MACE-MPA-0 (machine-learned potential) gives Mn₃Pd₇ in C2/m (remark: not the ground state; without LO-TO splitting) a top zone-centre optical mode of 199 cm⁻¹.